Simulation summary

a V_O + NH complex near the a-HfO2/a-InGa3Zn2O8 interface (0.7 Å into the amorphous InGa3Zn2O8 from interface 1) was studied in HISS (remark: one site in one model; shallow levels aren't counted; the passivant doesn't stay bonded at the defect; the defect moves or rebonds away from this site; includes a wider rearrangement of the stack; a more oxidized form may be more stable), where its stable charge with the Fermi level at the VBM of amorphous InGa3Zn2O8 equals 6 e.